SiO2 on (001) silicon (model 2), Si atom (bonded to 1 H at 1.50 Å, 2 O at 1.64 Å and 1 Si at 2.28 Å; bonded to the added H; 0.4 Å into the amorphous SiO2 from the interface) at interstitial H (charge 0; spin moment 1 μB; 0.1 Å into the Si from the interface) in a stack | r2SCAN ΔSCF on HSE06 geometries (remark: atoms' shifts narrowly missed their lab check; one small model of the interface; the mean of any spin-split line; the frozen core made Si's shifts 12% too large in test molecules) | ΔBE (Si 2p, same atom, with defect minus without) -0.07 eV